Formula, Space group, System, Method, Remark, Result, expt.
monoclinic In2Ga3AlP6, #8, -0.8% biaxial strain in the (100) plane, PBEsol, -, a-axis lattice constant 20.60 Å; unit cell dimension b 3.906 Å; unit-cell edge length c 6.441 Å; density 4.175 g/cm³; ⟨dNN⟩ 2.374 Å; shortest P nearest-neighbour distance 2.317 Å, -
cubic MnGe, #198, on the lattice of RuGe, r2SCAN, -, net magnetization 1.28 μB per atom, "unstrained MnGe (B20, P213): saturation moment per atom 0.95 μB (in a saturating field, 5 K, approximate; field-induced technical saturation above about 13 T, helimagnet, magnetization curves)"
cubic PbTiO3, -, started as Pmmm, PBE0, -, calculated smallest valence-to-conduction band gap at the same k-point 3.430 eV, -
trigonal GeSiCSn, #156, -, PBEsol, -, average volume per atom 19.1 Å³/atom, -
orthorhombic Li4PbSiP4, #38, -, SevenNet-l3i5 (machine-learned potential), doubtful: it relaxed to a cell whose proportions differ from the given one's by over 8%, average volume per atom 19.7 Å³/atom, -
rock-salt GaN, #225, -, SCAN, -, calculated band gap Eg 1.06 eV, GaN (P63mc): band gap 3.39 eV (300 K)
Mg3CdS4, Pm-3m, -, RPBE, -, calculated smallest valence-to-conduction band gap at the same k-point 1.346 eV, -
orthorhombic NbAlB4, #47, -, PET-OMat-S (machine-learned potential), -, bulk modulus B0 235 GPa, -
rhombohedral Zr2MoNb2N5, #160, -, PET-OMAD-S (machine-learned potential), without LO-TO splitting, highest-frequency Γ mode without LO–TO splitting 572 cm-1, -
cubic LiInAuSn, #216, -, PET-OMat-S (machine-learned potential), -, average volume per atom 21.1 Å³/atom, -
trigonal CdMg3S2Se2, #156, -, PBE, -, formation energy per atom -1.16 eV/atom, -
tetragonal Mg2Zn3O5, #119, -, rigid-ion Morse (force field), without LO-TO splitting, highest-frequency Γ mode without LO–TO splitting 697 cm-1, -
monoclinic Zn2Al3, #12, +1% biaxial strain in the (100) plane, PBE, -, density of electronic states g(E) within roughly 0.2 eV on either side of the Fermi level 0.350 states/eV per atom, -
monoclinic PbSnS2, #8, -, PET-MAD-S 1.6 (machine-learned potential), -, average volume per atom 25.9 Å³/atom, -
cubic LaAl6, #221, -, PET-MAD-S 1.6 (machine-learned potential), without LO-TO splitting, highest-frequency Γ mode without LO–TO splitting 586 cm-1, -
cubic CsCaBr3, -, -, TPSS, -, calculated smallest valence-to-conduction band gap at the same k-point 5.057 eV, -
rhombohedral InAlO3, #161, -, PBEsol, -, formation energy per atom -2.32 eV/atom, -
LiBr, -, "two-dimensional (2D) nanosheet, +3.2% biaxial strain in its plane", PBE+D4, -, conduction band minimum below the vacuum level 1.98 eV, -
trigonal InGaAs2, #156, -1.5% biaxial strain in the (11-20) plane, PBE, doubtful: the gap is so narrow that the bands may be crossed or inverted, calculated band gap Eg 0.02 eV, "Ga0.5In0.5As (alloy, F-43m): band gap 0.72 eV (polycrystal, 300 K, direct, n = 5e16 to 2.5e18 cm-3, photoconductivity)"
alpha-LiAlO2, -, -1% biaxial strain in the (0001) plane, PBE+D3(BJ), -, lowest zone-centre optic mode frequency (negative when imaginary) 273.2 cm-1, -
trigonal InGa3S4, #156, -, SevenNet-l3i5+D3(BJ) (machine-learned potential), -, average volume per atom 22.7 Å³/atom, -
ZnNiSi2O6, C2/c, -, PBE, -, highest spin moment of any atom 1.622 μB, -
monoclinic SrCaAl4Si4, #10, -2% biaxial strain in the (001) plane, RPBE, -, strain energy 8.725 meV/atom; average in-plane stress (tensile positive) -3.266 GPa, -
trigonal Pb3P2As4Cl4, #156, -, optB88-vdW, -, calculated band gap Eg 0.00 eV, -